Computed values

crystal  system  theory  remark  Eb (>0 bound) vs. interstitial H at 5.0 Å in a-GeO2, EF at Ge mid-gap [eV]  H passivation (binding) energy vs. interstitial H at 5.0 Å depth in amorphous GeO2, EC − EF = 0 in Ge, positive if bound [eV]
near-interfacial V_O (H added) in GeO2/Ge(001)  0.4 Å into the amorphous GeO2 from interface 1  hybrid DFT (HSE06)  one site in one model; the passivant doesn't stay bonded at the defect; not checked against measurements  0.39  0.54